First-principles data

- solid GaF₃ (space group R-3c), etch reaction GaF3(s) + PEt3(g) → GaF3(PEt3)(g): r2SCAN+rVV10 overall reaction energy per atom removed 0.93 eV
- bulk ZrF4 (space group C2/c), etch reaction ZrF4(s) + 3 H2O(g) → ZrF(OH)3(g) + 3 HF(g): RPBE//r2SCAN+rVV10 (remark: only r2SCAN+rVV10 has a lab check's verdict) overall reaction energy per atom removed 2.18 eV